Calculated properties

crystal  system  theory  remark  minimum energy thermochemically required for the reaction at 0 K [eV]
gas-phase dissociative electron attachment e⁻ + Htriaz → CH3CHNNNHCH(CH3)2 + CH3⁻  parent molecule: 1,3-diisopropyltriazene  PBE0-D3(BJ)//ωB97X-D3(BJ)  not checked against measurements  2.90
reaction AlFBr2(g) + e⁻ → AlBr2⁺(g) + F(g) + 2e⁻  -  r2SCAN-D4//ωB97X-D3(BJ)  not checked against measurements  14.07